Compound & Symmetry & Functional & Real permittivity ε′ at 633 nm & Imaginary relative permittivity (2nk) at 633 nm \\
\hline
YbRh$_{2}$Si$_{2}$ & I4/mmm, No. 139 & DFT-r2SCAN & -1.7 & 17 \\
ZrPdGa$_{2}$ & Pnma, No. 62 & DFT-r2SCAN & 7.7 & 31 \\
NiRu5Ga6 & Immm & DFT-r2SCAN & 3.5 & 13 \\
Ni$_{3}$Pd$_{3}$Sn$_{2}$ & Pmmm, No. 47 & DFT-r2SCAN & -12 & 29 \\
Y$_{2}$Ga$_{9}$Al & P4/mmm, No. 123 & DFT-r2SCAN & -31 & 35 \\
Y$_{6}$ScS$_{8}$ & Fm-3m, No. 225 & DFT-r2SCAN & -2.3 & 1.4 \\
Ba$_{3}$Si$_{2}$N$_{2}$ & P2$_{1}$/m, No. 11 & r²SCAN+rVV10 & 7.8 & 5.7 \\
Mg$_{5}$Pd$_{6}$P & Cmmm, No. 65 & DFT-r2SCAN & -6.7 & 11 \\
In$_{4}$Ga$_{4}$Sn & I4/mmm, No. 139 & DFT-r2SCAN & -46 & 20 \\
Ca$_{2}$YZn$_{2}$ & P4/mbm, No. 127 & DFT-r2SCAN & -11 & 15 \\
Ca4P & Pm-3m & r²SCAN+rVV10 & 0.05 & 5.6 \\
Y$_{2}$PdCu$_{2}$ & C2/m, No. 12 & DFT-r2SCAN & -7.0 & 13 \\
MnZn$_{6}$ & Fm-3m, No. 225 & DFT-r2SCAN & -10 & 29 \\
ScZrS & P4/nmm, No. 129 & DFT-r2SCAN & 1.4 & 11 \\
ScCr$_{2}$B$_{6}$ & P6/mmm, No. 191 & DFT-r2SCAN & 4.3 & 19 \\
Mg$_{6}$In$_{5}$Ga & C2/m, No. 12 & DFT-r2SCAN & -13 & 16 \\